NH₂ adsorbed on the clean m-HfO₂(1̄11) surface, adsorbed as the whole molecule, 0.76 per square nanometre by r2SCAN+rVV10 => shortest N_ads–Hf_surf bond distance 2.27 Å, shortest donor-H-to-acceptor distance in N-H···O hydrogen bonds from the adsorbate 2.17 Å, largest change in N-H bond length on adsorption -0.009 Å